Pb₂HfTiO₆ (space group R3m, No. 160) by LAK (remark: doubtful: it includes the strain energy of another functional's geometry) => formation energy -2.78 eV per atom
ordered Sn₀.₅Ge₀.₂₅Si₀.₂₅ (space group P3m1, No. 156) by PW91+SOC (remark: doubtful: it includes the strain energy of another functional's geometry) => formation energy 0.11 eV per atom
TaNb₂N₃ (space group P6̄m2, No. 187) by DFT (LDA) (remark: doubtful: it includes the strain energy of another functional's geometry) => formation energy -1.55 eV per atom
BaPbZr₂O₆ (space group I4̄2m, No. 121) by DFT-PBE => formation energy -2.87 eV per atom
Ce2RuAlO6 (space group P4/mmm) by SevenNet-l3i5 (machine-learned potential) => formation energy -2.48 eV per atom
Sr2RuSnO6 (space group P4/mcc) by DFT-PBE (remark: doubtful: it includes the strain energy of another functional's geometry) => formation energy -1.97 eV per atom
TiSi₄C₅ (space group R3m, No. 160) by SevenNet-l3i5 (machine-learned potential) => formation energy -0.20 eV per atom
InCuS (space group Cmme, No. 67) by DFT (r2SCAN) (remark: doubtful: it includes the strain energy of another functional's geometry) => formation energy -0.10 eV per atom
Fe4As (space group Pm-3m) by PET-OMat-S (machine-learned potential) => formation energy 0.88 eV per atom
Ca2BiVO6 (space group I4/m) by DFT (LDA) (remark: doubtful: it includes the strain energy of another functional's geometry) => formation energy -2.44 eV per atom
BaSr₂Ti₃O₉ (space group P4/mmm, No. 123) by SevenNet-l3i5 (machine-learned potential) => formation energy -3.12 eV per atom
Al2AsSb (space group P3m1) by DFT-PBEsol => formation energy -0.23 eV per atom
LiPt₃B (space group P6/mmm, No. 191) by PW91 => formation energy -0.50 eV per atom
Li₅MoNAs₂ (space group P4/mmm, No. 123) by TPSS => formation energy -0.49 eV per atom
Li₂SnWTe₆ (space group R3, No. 146) by PET-OMat-S (machine-learned potential) => formation energy -0.23 eV per atom
NbW₂C₂N (space group P3m1, No. 156) by PET-OMat-S (machine-learned potential) => formation energy -0.44 eV per atom
TaNbS₃Se (space group P3m1, No. 156) by DFT (LDA) (remark: doubtful: it includes the strain energy of another functional's geometry) => formation energy -1.14 eV per atom
GeZnO₂ (space group P3m1, No. 156) by rev-vdW-DF2 (remark: doubtful: it includes the strain energy of another functional's geometry) => formation energy -1.20 eV per atom
Sn₂Ge₃Pb₃ (space group P3m1, No. 156) by DFT-PBE => formation energy 0.23 eV per atom
Mn5CdS (space group P4/mmm) by DFT (r2SCAN) (remark: doubtful: it includes the strain energy of another functional's geometry) => formation energy 0.05 eV per atom
Sc₂Ge₂Te₅ (space group P3̄m1, No. 164) by optB88-vdW => formation energy -0.75 eV per atom
GeSi3O8 (space group P-4m2) by DFT (r2SCAN) => formation energy -2.65 eV per atom
ordered HfS₁.₄Se₀.₆ (space group P3m1, No. 156) by BLYP (remark: doubtful: it includes the strain energy of another functional's geometry) => formation energy -1.51 eV per atom
FePt₄Ni₃ (space group P4mm, No. 99) by DFT-PBEsol => formation energy -0.09 eV per atom